Task: estimate the HSE06 result for the point defect Si_B in alpha-Li3BO3.
Answer: (−/+) transition level above the valence band 4.90 eV and (−/+) transition level below the conduction band 2.37 eV

Q: What does r²SCAN give for the (10-11) surface of CeNi2Al3 (P6/mmm) (ending in half a plane of Al over Ni)?
A: The surface energy σ is 1.76 J m-2.

Task: estimate the r²SCAN+rVV10 result for Sc4Te4Se (#12).
Answer: computed Eg 0.00 eV

Task: estimate the r²SCAN+rVV10 with HSE06 band edges result for the point defect H_i in Ge2TeSe (#6).
Answer: (−/0) acceptor level above the valence band 0.00 eV and (−/0) acceptor level below the conduction band 0.20 eV

Q: What does r²SCAN give for the (101) face of stannite CuZn2InSe4 (terminated by half a plane of Cu, with Se beneath, from the bulk band edges)?
A: The ionization potential (IP) is 5.33 eV.

Q: What does r²SCAN with HSE06 band edges give for the point defect H_i in TeSeO4 (#9)?
A: The (−/+) transition level above the valence band is 2.64 eV and the (−/+) transition level below the conduction band is 1.55 eV.

Q: What does r²SCAN+rVV10 give for the (21-30) face of wurtzite MgTe (MgTe-terminated, with MgTe beneath)?
A: The average surface stress (fxx + fyy)/2 (positive in tension) is 0.2 N/m.

Task: estimate the r²SCAN with HSE06 band edges result for the point defect Mg_Ge in zinc-blende GeSi (in the growth environment that most promotes this defect).
Answer: charge-state +1 formation energy (EF at the VB maximum) 3.27 eV, charge-state 0 formation energy (EF at the VB maximum) 3.06 eV, charge-state -1 formation energy (EF at the VB maximum) 3.44 eV and charge-state -2 formation energy (EF at the VB maximum) 4.26 eV

Q: What does r²SCAN give for the (100) surface of Sc5Pd4Si6 (Immm) (ending in Sc5Pd4Si6 over Sc5Pd4Si6)?
A: The outward relaxation of surface Pd atoms relative to the slab center is -0.12 Å and the outward relaxation of surface Si atoms relative to the slab center is 0.06 Å.

Q: What does r²SCAN+rVV10 with HSE06 band edges give for Mn on Te's site in Te2SeO7 (Pmn21) (remark: further charges may be stable)?
A: The number of unpaired electrons in the 0 charge state is 3, the number of unpaired electrons in the -1 charge state is 4, the number of unpaired electrons in the -2 charge state is 3 and the number of unpaired electrons in the -3 charge state is 2.

Q: What does r²SCAN give for the (101) face of intermetallic Ta4Nb5In (#123) (TaNb-terminated, with TaNb and NbIn beneath)?
A: The surface energy σ is 2.40 J m-2.

Task: estimate the r²SCAN+rVV10 with HSE06 band edges result for the point defect V_Ba in CaAl2Si2-type BaMg2As2 (remark: further charges may be stable).
Answer: (2−/−) double acceptor level above the valence band 0.51 eV and (2−/−) double acceptor level below the conduction band 1.16 eV